Calculated properties

Compound, System, Theory, Remark, ¹⁷O quadrupolar coupling constant C_Q [MHz]
amorphous In-Ga-Zn oxide (In:Ga:Zn = 5:1:6), "O atom (bonded to 2 In and 1 Zn; 3.64 Å from the defect) at an O vacancy (charge 0; the missing O was bonded to 3 In and 1 Zn; nearest metals Zn at 1.6 Å, In at 2.1 Å, In at 2.3 Å, In at 2.8 Å and In at 2.9 Å)", HSE06 on r2SCAN geometries, such values missed their lab check; a learned potential made the glass, 4.68
InGaZnO4 quenched into the amorphous state at 270 K ps⁻¹, "O atom (bonded to 2 In and 2 Ga; 2.87 Å from the defect) at an O vacancy with one H 4.0 Å away (charge +1; as H on metal; the missing O was bonded to 1 In and 2 Zn; the metals nearest to the vacant site are Zn at 1.8 Å, In at 2.2 Å, Zn at 2.3 Å, In at 2.8 Å and Ga at 3.1 Å)", LAK on r2SCAN geometries, such values missed their lab check; a learned potential made the glass; includes a lasting rearrangement of the glass, 3.42
amorphous oxide of Ga and Zn in the atomic ratio 2:1, "O atom (bonded to 2 Ga and 2 Zn; 3.14 Å from the defect) at interstitial H (charge -1; as H on metal; nearest metals Zn at 1.6 Å, Zn at 1.7 Å, Zn at 2.8 Å, Ga at 3.0 Å and Zn at 3.1 Å)", LAK on r2SCAN geometries, such values missed their lab check; a learned potential made the glass; usually not the lowest form at this charge, 2.46
amorphous oxide of In and Zn in the atomic ratio 2:1, "O atom (bonded to 4 In; 2.93 Å from the defect) at an O vacancy (charge 0; the missing O was bonded to 3 In and 1 Zn; nearest metals In at 2.0 Å, In at 2.1 Å, In at 2.5 Å, Zn at 2.8 Å and In at 3.0 Å)", HSE06 on r2SCAN geometries, such values missed their lab check; a learned potential made the glass; it may ionize in a larger cell, 1.63